{"formula": "the reaction cyclo[CH2CH2CH2CH2CH]* → cyclo[CH2CH2CH2CHCH]* + H* on Ru(0001)", "xc": "r2SCAN+rVV10//rev-vdW-DF2", "remark": "not checked against measurements", "reaction energy for separately adsorbed reactants and products [eV]": -0.63}
{"formula": "fragmentation SiClN(CH3)2(a) → N(CH3)2(a) + SiCl(a) on (210)-oriented TiSi with silicon termination (axis convention b < c < a)", "xc": "rev-vdW-DF2", "remark": "not checked against measurements", "reaction energy for separately adsorbed reactants and products [eV]": 0.52}
{"formula": "clean Mo(110)", "case": "reaction MoCl5 → MoCl4* + Cl* at a full inhibitor layer of hexanethiol (bound by HexSH → C6H13* + S* + ½ H2; 2.6 per nm²), 1.54 nm² cell", "xc": "r2SCAN+rVV10", "remark": "not checked against measurements; other bonds change too; the inhibitors move aside, over an unknown barrier", "reaction energy to the adsorbed products, relative to the separated reactants [eV]": -3.13}
{"formula": "surface reaction SiCl3_ads → SiCl2_ads + Cl_ads on single-crystal W(110)", "xc": "r2SCAN+rVV10//rev-vdW-DF2", "remark": "not checked against measurements", "reaction energy for separately adsorbed reactants and products [eV]": -0.97}
{"formula": "the reaction AlBrCl* → AlBr* + Cl* on Al/Sc-terminated Al3Sc(111)", "xc": "r2SCAN+rVV10//rev-vdW-DF2", "remark": "this method puts whole depositions too far uphill", "reaction energy for separately adsorbed reactants and products [eV]": -0.14}
{"formula": "amorphous SiO2 with 4.1×10¹⁴ OH/cm²", "case": "reaction O-H* + Ru(tmm)(CO)3 → O-Ru(CO)3(tmm·H)* (Ru(tmm)(CO)3 = tricarbonyl(trimethylenemethane)ruthenium) at a full inhibitor layer of trimethoxy(phenyl)silane (bound by SiPh(OMe)3 + H* → SiC8H11O2* + CH4O; 2.1 per nm²), less one molecule per cell,, 1.45 nm² cell", "xc": "optB88-vdW//r2SCAN+rVV10", "remark": "not checked against measurements; one patch of a glass that a learned potential made; the reference layer relaxed to a lower form; the slab has a lower form", "reaction energy to the adsorbed products, relative to the separated reactants [eV]": -0.86}
{"formula": "the reaction Ir(C2H5)Cl2* → IrCl2* + C2H5* on Ir(111)", "xc": "rev-vdW-DF2", "remark": "this method puts whole depositions too far uphill; a bond is so stretched that an adsorbate may be little more than its pieces", "reaction energy for separately adsorbed reactants and products [eV]": -0.18}
{"formula": "CH3CH2CH* → CH3CH2C* + H* on the Si-terminated tetragonal MoSi2(112) surface", "xc": "rev-vdW-DF2", "remark": "not checked against measurements", "reaction energy for separately adsorbed reactants and products [eV]": -0.32}